Calculations on the prereaction complex for gas-phase formation of Ga(C2H5)(NH2)2 and C2H6 from Ga(C2H5)2(NH2) and NH3 by protonolysis (calculated as a singlet) with ωB97X-D3(BJ) yield a d(Ga–C) for the bond broken by the reaction of 1.99 angstrom, a Mayer bond index of the Ga-C bond that the reaction cleaves of 1.01, a d(H–N) for the bond broken by the reaction of 1.01 angstrom, a Mayer bond index of the H-N bond that the reaction cleaves of 0.97, a d(Ga–N) for the bond formed by the reaction of 2.19 angstrom and a gallium-nitrogen bond order from Mayer analysis for the bond that the reaction forms of 0.38.